First-principles data

According to AFQMC on cohesion (against r²SCAN), Ag2SiTe4Zn (space group I-42m) has a ΔE_coh (AFQMC − DFT) of 0.06 eV atom⁻¹.

At the AFQMC on cohesion (against r²SCAN) level, HgP (space group R-3m) shows a ΔE_coh (AFQMC − DFT) of 0.11 eV atom⁻¹.

According to AFQMC on cohesion (against r²SCAN), P10RaSi7 (space group P1) has a ΔE_coh (AFQMC − DFT) of 0.13 eV atom⁻¹.

According to AFQMC on cohesion (against r²SCAN+rVV10), GeTe (space group Pnma) has a ΔE_coh (AFQMC − DFT) of -0.12 eV atom⁻¹.